DFT results

| formula | symmetry | functional | result |
|---|---|---|---|
| Fe7Ni | R-3m, #166 | DFT (PBEsol) | D(E) averaged from about 0.2 eV below to about 0.2 eV above E_F 1.223 states/eV per atom; near-E_F spin polarization -13.39 %; Hill-averaged shear modulus G_H 90.90 GPa; Young's modulus (Voigt–Reuss–Hill average) 233.2 GPa; elastic tensor component C11 316.1 GPa; elastic tensor component C12 118.8 GPa |
| La2Ag2SiAl | P3m1, #156 | HSE03 | calculated E_gap 0.00 eV |